First-principles data

We ran DD-RSH-CAM on wurtzite silicon carbide and found that its theoretical widest gap near the Fermi level is 3.419 eV and its theoretical gap between filled and empty levels is 3.419 eV. Experiment gives it a band gap of 3.2 eV (2H).